First-principles data

## CGeSi3Sn [P1]
r2SCAN meta-GGA results
remark: doubtful: it includes the strain energy of another functional's geometry
energy of mixing from Si3Ge2Sn and Si3C2Sn in the Cm structure: -13.17 meV/atom